NpRh2Sn (Fm-3m): calculated and measured properties

Band gap
- calculated, DFT-r2SCAN: 0.00 eV
- measured: 0 eV (a metal, no gap)